First-principles data

N(CH3)2 on RuAl(110) with mixed Al/Ru termination, lateral cell area: 1.01 nm² | rev-vdW-DF2 (remark: the surface itself rearranges; a forced packing, past saturation) | work function at an adsorbate density of 6.9 nm⁻²: 3.34 eV | Bader net charge per adsorbed species (mean) at 6.9/nm²: -0.53 e
Ag (Fm-3m, cubic), freestanding (111) thin film (t = 1.19 nm), slab of 5 atomic layers, ordered O adlayer (6.9 atoms/nm²) on the top surface | RPBE on rescaled r²SCAN geometries (remark: this method missed its lab check on elements' work functions) | mean work function φ (upper and lower surfaces): 5.29 eV
adlayer of OH on the Al-terminated (110) facet of ZrAl3 in the D0₂₃ structure, lateral cell area: 1.47 nm² | rev-vdW-DF2 (remark: the surface itself rearranges; at best metastable in rev-vdW-DF2; lies above a mixture of thinner and denser layers in rev-vdW-DF2; may be far too high, as forms that rebuild the surface were set aside) | work function at an adsorbate density of 18.4 nm⁻²: 2.44 eV
OsAl (Pm-3m), free-standing 1.48 nm thick (110) film, 7 atomic layers | r2SCAN meta-GGA (remark: this method missed its lab check on elements' work functions) | WF: 4.88 eV